Co₃Cu₇ (space group Cm, no. 8) by SevenNet-l3i5 (machine-learned potential) → lowest optical phonon at the zone centre (negative if imaginary) 92.78 cm⁻¹
lanthanum niobate (LaNbO₄) (space group I4₁/amd, no. 141) by MACE-MPA-0 (machine-learned potential) → shear modulus (Hill average) 31.26 GPa, Young's modulus (Hill average) 85.06 GPa, elastic constant C11 166.4 GPa, elastic constant C12 48.09 GPa, elastic constant C13 69.47 GPa, elastic constant C33 223.1 GPa
InCdCrBr₆ (space group P312, no. 149) by DFT-LDA → largest spin moment on one atom 2.721 μB, magnetocrystalline anisotropy (positive for an easy axis) -0.003 meV/atom, magnetocrystalline anisotropy per volume (positive for an easy axis) -0.016 MJ/m³, orbital moment of the most magnetic element 0.018 μB
VTaS4 (space group P-1) by v2-sregTM (remark: doubtful: the average over energy may be far from the value at the Fermi level itself, and can even change the other way) → density of states within about 0.4 eV of the Fermi level 0.611 states/eV per atom